Computed values

compound, case, functional, remark, Co solute magnetic moment [Bohr magnetons]
Co on the Al site at the Σ3 (112)[1-10] symmetric tilt grain boundary of CsCl-type RuAl, 1.15 solute atoms per nm², r2SCAN meta-GGA, the functionals differ on the solute's moment, 1.86